Calculations on NaKO₆At₂ in R3, no. 146 with RS-DDH yield a calculated band gap of 2.89 eV.
With HSE12+SOC, we obtain for Y2NBi in P4/nmm (+2% biaxial strain in the (110) plane, other dimensions held) a calculated band gap of 0.00 eV.
With HSE06, we obtain for AlIn₃SbP₃ in Pmm2, no. 25 (lattice parameters set to In₃AlAsP₃ values) a calculated band gap of 1.41 eV.
With HSE12, we obtain for La2Ag3AuSi4 in C222 (at 4.5 GPa) a calculated band gap of 0.00 eV.
Calculations on Cu₂W₂NbTa₃ in Pmm2, no. 25 with HSE06 yield a calculated band gap of 0.00 eV.
With HISS, we obtain for TiRuSi in I4mm a calculated band gap of 0.00 eV.
Calculations on GaInAl₂NSb₃ in Amm2, no. 38 with HISS+SOC yield a calculated band gap of 0.77 eV.
Calculations on Ni₃CoLa₄Ca₂ in Cm, no. 8 (+2% biaxial strain in (001), no Poisson relaxation) with GGA-PBEsol yield a calculated band gap of 0.00 eV.
Calculations on rutile-type zirconia in P4₂/mnm, no. 136 with TASK yield a calculated band gap of 4.86 eV. When ZrO2 (phase not stated) is measured, the band gap is 5.8 eV.
Calculations on AlCu₃NbTi in Amm2, no. 38 (lattice parameters set to TiNbRu₃Al values) with HSE12s yield a calculated band gap of 0.00 eV.
Calculations on Al₂GaBAs₄ in P3m1, no. 156 (lattice parameters set to GaAl₂BP₄ values) with HSE06 yield a calculated band gap of 0.97 eV.
Calculations on Ga₄Sr in I4/mmm, no. 139 with TASK yield a calculated band gap of 0.00 eV.
With HSE06, we obtain for Cd₃SbBr₂Cl in Pm, no. 6 a calculated band gap of 1.33 eV.
Calculations on Nb₂ScB₄ in Immm, no. 71 with HSE06 yield a calculated band gap of 0.00 eV.
Calculations on InHf₂N₂ in P2/m, no. 10 with r2SCAN+D3(BJ) yield a calculated band gap of 0.00 eV.
Calculations on TaLaSr₂O₆ in C2/m, no. 12 with HSE06 yield a calculated band gap of 5.14 eV.